## LiCuIn2Te4(102) surface [No. 82]
r2SCAN+rVV10 results
surface energy σ: 0.5 J/m^2